Calculated properties

We ran HSEsol on TaSn3S8 [#10] and found that its DOS near E_F (about ±0.4 eV) is 0.144 states/eV per atom.
When Sc3Pd2In3 [P-62m] is calculated with r2SCAN meta-GGA, the DOS near E_F (about ±0.4 eV) is 0.549 states/eV per atom.
When a neutral Ge-on-Sn antisite in SnGe7 [C2/m] (32-atom cell) is calculated with r2SCAN meta-GGA, the DOS near E_F (about ±0.4 eV) is 0.034 states/eV per atom.
We ran r2SCAN meta-GGA on SrAuAs [#187] and found that its DOS near E_F (about ±0.4 eV) is 0.115 states/eV per atom.
We ran SG4 on TaMo2B2 [#127] and found that its DOS near E_F (about ±0.4 eV) is 0.456 states/eV per atom.
When BaZnIn6 [#123] is calculated with HSE06 hybrid DFT, the DOS near E_F (about ±0.4 eV) is 0.266 states/eV per atom.
We ran r2SCAN+D3(BJ) on a neutral Sr monovacancy (V_Sr) (next to 3 Ca and 9 Sr) in ordered Sr0.375Ca0.625 [#166] (32-atom host supercell) and found that its DOS near E_F (about ±0.4 eV) is 1.120 states/eV per atom.
We ran r2SCAN meta-GGA on Zr incorporated on the Ti sublattice (Zr_Ti) in Ti2Si3 [#194] (1-in-16 replacement) and found that its DOS near E_F (about ±0.4 eV) is 0.484 states/eV per atom.